Computed values

We ran DFT-PBEsol on C on In's site in wurtzite InN (P63mc) (charge +1, C relaxed off the site) (remark: from a small supercell, whose images affect the defect strongly; the host's gap nearly or wholly closes in this functional) and found that its on-site IFC of C (softest axis) is 17.5 eV/Å², its intermediate principal value of the onsite force-constant tensor Φ_ii of the carbon atom is 32.8 eV/Å² and its largest eigenvalue of the on-site force-constant matrix of C is 34.9 eV/Å².